Computed values

4H-SiC, Ti_i center, 4H polytype, charge +1, spin 3/2, about C3v symmetry, nucleus: C with 4 Si at 1.79 to 1.89 Å, 4.0 Å from the atom with the most spin, mean of 3 alike / HSE / principal ¹³C hyperfine value (smallest in size) 3.22 MHz / principal ¹³C hyperfine value (middle in size) 3.33 MHz / principal ¹³C hyperfine value (largest in size) 4.94 MHz / core-polarization part of the isotropic ¹³C hyperfine coupling -0.26 MHz